Pd15Sn4Te (P4/mmm) / r2SCAN meta-GGA / permittivity at 633 nm (ε1): -8.5 / permittivity at 633 nm (ε2): 34
Y2Pd3Au4 (C2/m) / r2SCAN meta-GGA / permittivity at 633 nm (ε1): 1.0 / permittivity at 633 nm (ε2): 14
MoTi2 (I4/mmm) / r2SCAN meta-GGA / permittivity at 633 nm (ε1): 1.1 / permittivity at 633 nm (ε2): 27
BaAuGaGe2 (I-4m2) / r2SCAN meta-GGA / permittivity at 633 nm (ε1): 1.4 / permittivity at 633 nm (ε2): 24
Co2Si3P (P-4m2) / r2SCAN meta-GGA / permittivity at 633 nm (ε1): 5.6 / permittivity at 633 nm (ε2): 7.8
Y2Pt4Zn5 (Fmmm) / r2SCAN meta-GGA / permittivity at 633 nm (ε1): -5.3 / permittivity at 633 nm (ε2): 16
MnHfSb2 (P-3m1) / r2SCAN meta-GGA / permittivity at 633 nm (ε1): 4.5 / permittivity at 633 nm (ε2): 15
Al6VHf (P4/mmm) / r2SCAN meta-GGA / permittivity at 633 nm (ε1): 17 / permittivity at 633 nm (ε2): 22
Ga7Cu5Sc (Imm2) / r2SCAN meta-GGA / permittivity at 633 nm (ε1): -5.5 / permittivity at 633 nm (ε2): 37
In2NbZr3 (Cmmm) / r2SCAN meta-GGA / permittivity at 633 nm (ε1): 6.0 / permittivity at 633 nm (ε2): 27
CuPd2Ba2 (C2/c) / r2SCAN meta-GGA / permittivity at 633 nm (ε1): 1.4 / permittivity at 633 nm (ε2): 14
Mo3V2Nb4 (P-3m1) / r2SCAN meta-GGA / permittivity at 633 nm (ε1): -2.0 / permittivity at 633 nm (ε2): 27
Sn2Cu5S7 (C2) / r2SCAN meta-GGA / permittivity at 633 nm (ε1): 5.9 / permittivity at 633 nm (ε2): 4.9
AlZr4C2P (P-6m2) / r2SCAN meta-GGA / permittivity at 633 nm (ε1): 6.2 / permittivity at 633 nm (ε2): 16
Mg23Y6Sb (Fm-3m) / r2SCAN meta-GGA / permittivity at 633 nm (ε1): -8.9 / permittivity at 633 nm (ε2): 21
V5B2S (I4/mcm) / r2SCAN meta-GGA / permittivity at 633 nm (ε1): 2.5 / permittivity at 633 nm (ε2): 25
Zn12Hf (I4/mmm) / r2SCAN meta-GGA / permittivity at 633 nm (ε1): 6.5 / permittivity at 633 nm (ε2): 31
ScAu4Zn6 (P-6m2) / r2SCAN meta-GGA / permittivity at 633 nm (ε1): -19 / permittivity at 633 nm (ε2): 23
PdLi2 (P6/mmm) / r2SCAN meta-GGA / permittivity at 633 nm (ε1): 0.13 / permittivity at 633 nm (ε2): 15
Cu3Si (tricopper silicide) (Pm-3m) / r2SCAN meta-GGA / permittivity at 633 nm (ε1): -21 / permittivity at 633 nm (ε2): 13
Tl3Gd (Pm-3m) / r2SCAN meta-GGA / permittivity at 633 nm (ε1): -17 / permittivity at 633 nm (ε2): 19
Ni5Hf (P6/mmm) / r2SCAN meta-GGA / permittivity at 633 nm (ε1): -7.7 / permittivity at 633 nm (ε2): 23
OsY2B6 (Pbam) / r2SCAN meta-GGA / permittivity at 633 nm (ε1): 15 / permittivity at 633 nm (ε2): 14
MoTa4 (I4/mmm) / r2SCAN meta-GGA / permittivity at 633 nm (ε1): 0.72 / permittivity at 633 nm (ε2): 15